First-principles data

| formula | space group | system | functional | remark | result | experiment |
|---|---|---|---|---|---|---|
| ordered W$_{0.5}$Mo$_{0.5}$O$_{3}$ | Cmm2 | +2% [100] uniaxial strain, lateral dimensions fixed | DFT-PBE | doubtful | hole conductivity effective mass (directional harmonic mean) 1.886 mₑ | - |
| niobium pentoxide | I4/mmm | - | LAK | - | calculated band gap 1.6 eV | Nb2O5 (phase not stated): band gap 3.4 eV (n-type) |
| strontium molybdate(IV) | Pm-3m | at 20 GPa | LAK | - | DOS near E$_{F}$ (about ±0.2 eV) 0.338 states/eV per atom | - |
| vanadium disulfide | - | sheet, -1.5% uniaxial strain along the shortest lattice vector | DFT-PBE | - | net magnetization 0.3 μ_B/atom | - |
| titanium nitride | - | +1% [111] uniaxial strain | optB88-vdW | - | calculated band gap 0.0 eV | unstrained TiN (rock-salt (B1), Fm-3m): band gap 0 eV (a metal, no gap) |
| LiMnSnO$_{4}$ | Pmc2$_{1}$ | magnetic ordering: ferromagnetic | DFT-PBEsol | - | mean atomic volume 11 A^3/atom | - |
| Sr2NbSnO6 | C2/m | - | r2SCAN+rVV10 | - | DOS near E$_{F}$ (about ±0.2 eV) 0.170 states/eV per atom | - |
| Sn$_{2}$CGe | R3m | - | PET-OMAD-S (machine-learned potential) | without LO-TO splitting | highest Γ-point phonon frequency 519 cm⁻¹ | - |